Computed values

With TPSS, we obtain for scandium incorporated on the calcium sublattice (ScCa) in CaHgGeSb2 (space group P-6m2) (1 in 6) (remark: doubtful: it includes the strain energy of another functional's geometry) a substitution energy of 0.05 eV. With GGA-PBE, we obtain for cobalt incorporated on the manganese sublattice (CoMn) in CsCl-type PdMn (1 in 16) a substitution energy of 0.95 eV. Calculations on niobium incorporated on the tungsten sublattice (NbW) in WMoSe2Te2 (space group P-6m2) (1 in 4) with LDA (remark: doubtful: it includes the strain energy of another functional's geometry) yield a substitution energy of -1.19 eV. Calculations on arsenic incorporated on the sulfur sublattice (AsS) in HfSTe (space group P3m1) (1 in 9) with optB88-vdW yield a substitution energy of 1.92 eV. With LDA, we obtain for palladium incorporated on the cobalt sublattice (PdCo) in C15 TaCo2 (space group Fd-3m) (1 in 16) (remark: doubtful: it includes the strain energy of another functional's geometry) a substitution energy of 0.66 eV. With GGA-PBE, we obtain for As substituting for Se (next to 3 Pt) in Sn2PtS4Se2 (space group P3m1) (1 in 8) (remark: doubtful: it includes the strain energy of another functional's geometry) a substitution energy of 0.76 eV. Calculations on indium incorporated on the hafnium sublattice (InHf) (site 2 of 2) in Hf2GeSiO8 (space group C2) (1 in 4) with SevenNet-0+D3(BJ) (machine-learned potential) yield a substitution energy of 8.08 eV. Calculations on potassium incorporated on the barium sublattice (KBa) in cubic BaF2 (space group Fm-3m) (1 in 8) with GGA-PBE yield a substitution energy of 6.45 eV. With GGA-PBEsol, we obtain for bismuth incorporated on the germanium sublattice (BiGe) in GeSiO4 (space group P2_1/c) (1 in 8) (remark: doubtful: it includes the strain energy of another functional's geometry) a substitution energy of 5.06 eV. Calculations on In substituting for Sb (site 3 of 3) in BiSbTe2 (space group P3m1) (1 in 9) with MACE-MPA-0+D3(BJ) (machine-learned potential) yield a substitution energy of 0.20 eV. With LDA, we obtain for Co substituting for Pd (site 1 of 2) in Pd3Ni4Ge4Si (space group Fmm2) (1 in 6) (remark: doubtful: it includes the strain energy of another functional's geometry) a substitution energy of 0.95 eV. With GGA-PBEsol, we obtain for chromium incorporated on the manganese sublattice (CrMn) in MgMnS3 (space group R-3) (1 in 6) a substitution energy of 0.23 eV. Calculations on lead incorporated on the lithium sublattice (PbLi) (site 2 of 2) in Li3PSe4 (space group I-42m) (1 in 12) with SevenNet-l3i5 (machine-learned potential) yield a substitution energy of 1.71 eV. With LDA, we obtain for vanadium incorporated on the molybdenum sublattice in WMoSe4 (space group P-6m2) (under +2.4% of biaxial strain in the (0001) plane, 1 in 4) (remark: doubtful: it includes the strain energy of another functional's geometry) a substitution energy of -0.07 eV. Calculations on aluminum incorporated on the zinc sublattice (AlZn) (site 2 of 2) in MgZn2O3 (space group Cmc2_1) (1 in 8) with GGA-PBE yield a substitution energy of -2.39 eV. Calculations on tungsten incorporated on the vanadium sublattice (W_V) in ZrVF6 (space group I4/mmm) (1 in 4) with r²SCAN (remark: doubtful: it includes the strain energy of another functional's geometry) yield a substitution energy of 6.57 eV. With WC, we obtain for In substituting for Ca in CaCdF4 (space group R-3m) (1 in 4) (remark: doubtful: it includes the strain energy of another functional's geometry) a substitution energy of 6.18 eV. Calculations on phosphorus incorporated on the carbon sublattice (PC) in Al2CS (space group R3m) (under -3.6% of biaxial strain in the (0001) plane (on the ordered crystal's own axes), 1 in 7) with r²SCAN yield a substitution energy of 0.30 eV. With r²SCAN+rVV10, we obtain for nitrogen incorporated on the oxygen sublattice (NO) (site 5 of 5) in Ag2Nb4O11 (space group R3c) (1 in 22) (remark: doubtful: it includes the strain energy of another functional's geometry) a substitution energy of 4.90 eV. Calculations on aluminum incorporated on the mercury sublattice (AlHg) in Cd3HgS4 (space group Amm2) (1 in 4) with r²SCAN (remark: doubtful) yield a substitution energy of -1.64 eV. Calculations on selenium incorporated on the sulfur sublattice (SeS) (site 4 of 5) in a sheet of Nb2W2MoS10 (1 in 20) with GGA-PBEsol yield a substitution energy of 0.42 eV. Calculations on mercury incorporated on the gallium sublattice (HgGa) (site 3 of 3) in AlGaAs2 (space group Cm) (1 in 9) with GGA-PBEsol (remark: doubtful) yield a substitution energy of 1.44 eV. Calculations on selenium incorporated on the arsenic sublattice (SeAs) (next to 3 Al and 1 Ga) in Ga2AlAs2Sb (space group P3m1) (1 in 8) with PET-OMat-S (machine-learned potential) yield a substitution energy of -0.05 eV. With GGA-PBEsol, we obtain for cerium incorporated on the silicon sublattice (CeSi) (site 2 of 3) in Ge3Si3N8 (space group Pm) (1 in 6) a substitution energy of 2.53 eV.